rhombohedral PaOTeI (space group R3m, No. 160) by r²SCAN+rVV10 → CBM effective mass 2.90 mₑ
NaLiSe (space group Pnma) by r²SCAN → CBM effective mass 0.27 mₑ
tetragonal CsMg₄Sb₂As (space group P4/mmm, No. 123) by r²SCAN+rVV10 → CBM effective mass 0.33 mₑ
orthorhombic CuScHfS₄ (space group Imma, No. 74) by r²SCAN → CBM effective mass 0.23 mₑ
Ca6Ge2O (space group P21/c) by r²SCAN → CBM effective mass 0.60 mₑ
monoclinic C₁₀H₁₀Cl₂O₃ (space group P2₁, No. 4) by r²SCAN+rVV10 → CBM effective mass 3.60 mₑ
triclinic C₁₈H₁₇ClN₂O₂ (space group P1̄, No. 2) by r²SCAN+rVV10 → CBM effective mass 11.00 mₑ
orthorhombic BaCuInSe₃ (space group Cmcm, No. 63) by r²SCAN+rVV10 → CBM effective mass 0.16 mₑ
monoclinic C₁₃H₁₇FO₃S (space group P2₁, No. 4) by r²SCAN+rVV10 → CBM effective mass 5.20 mₑ
monoclinic C₁₃H₈AuN₃S₂ (space group C2, No. 5) by r²SCAN+rVV10 → CBM effective mass 10.00 mₑ
KRa2Ni2F9 (space group R3m) by r²SCAN+U → CBM effective mass 10.00 mₑ
triclinic C₃₄H₃₀N₄O₂ (space group P1̄, No. 2) by r²SCAN+rVV10 → CBM effective mass 9.50 mₑ
orthorhombic CsB₅O₈ (space group Pnma, No. 62) by r²SCAN → CBM effective mass 0.56 mₑ
orthorhombic Ga₂Te₂S (space group Imm2, No. 44) by r²SCAN+rVV10 → CBM effective mass 0.33 mₑ
rhombohedral LaNd₃O₆ (space group R3̄, No. 148) by r²SCAN → CBM effective mass 0.50 mₑ
monoclinic Tl₃BiNp₂S₆ (space group C2/m, No. 12) by r²SCAN+rVV10 → CBM effective mass 0.33 mₑ
monoclinic IrAsP (space group P2₁, No. 4) by r²SCAN → CBM effective mass 1.00 mₑ
MgAl2Te4 (space group P-42m) by r²SCAN+rVV10 → CBM effective mass 0.39 mₑ
hexagonal C₄H₁₂Cl₄FeP (space group P6₃mc, No. 186) by r²SCAN+rVV10 → CBM effective mass 24.00 mₑ
triclinic C₃₆H₃₆N₂Si₂ (space group P1̄, No. 2) by r²SCAN+rVV10 → CBM effective mass 3.10 mₑ
Hg3SnTe2F6 (space group P-3m1) by r²SCAN+rVV10 → CBM effective mass 0.53 mₑ
Cs2Pb2O3 (space group I213) by r²SCAN+rVV10 → CBM effective mass 0.67 mₑ
Li5Cr2V3O10 (space group P-1) by r²SCAN+U → CBM effective mass 47.00 mₑ
triclinic Sr₂MnAlS₅ (space group P1, No. 1) by r²SCAN → CBM effective mass 2.70 mₑ
NaBaPS4 (space group P21/m) by r²SCAN+rVV10 → CBM effective mass 0.85 mₑ
ZnNiSnO(PO4)2 (space group Pnma) by r²SCAN+U → CBM effective mass 0.47 mₑ
monoclinic C₁₀H₁₀CdCl₄N₂ (space group C2/c, No. 15) by r²SCAN+rVV10 → CBM effective mass 13.00 mₑ
Tl3CaMn2Cl9 (space group P-3m1) by r²SCAN+U+rVV10 → CBM effective mass 0.47 mₑ
orthorhombic C₄H₁₀ClN (space group Pnma, No. 62) by r²SCAN+rVV10 → CBM effective mass 1.10 mₑ
rhombohedral CsAg₂GaF₆ (space group R3̄, No. 148) by r²SCAN → CBM effective mass 0.50 mₑ
monoclinic Ca₂TiMoO₆ (space group P2₁/c, No. 14) by r²SCAN+U → CBM effective mass 1.00 mₑ
tetragonal CrSnSbO₆ (space group P4₂nm, No. 102) by r²SCAN+U → CBM effective mass 0.36 mₑ